When Co substituting for Nb in Nb3Al2C in P4132 (1 in 12) is calculated with OFR2, the calculated energy gap between occupied and unoccupied states is 0.000 eV. When a neutral As vacancy (next to 3 Sc and 3 Y) in Y5Sc3As8 in R-3m (32-atom cell) is calculated with AM05, the calculated energy gap between occupied and unoccupied states is 0.000 eV. We ran PBEsol on Ga2AlBAs4 in R3m and found that its calculated energy gap between occupied and unoccupied states is 0.122 eV. We ran HSE06 on a neutral thallium-on-cobalt antisite in thallium cobalt trichloride (TlCoCl₃) in P6₃/mmc, #194 (30-atom cell) and found that its calculated energy gap between occupied and unoccupied states is 0.025 eV, its net spin magnetic moment per cell is 14 μB and its maximum local spin moment is 2.647 μB.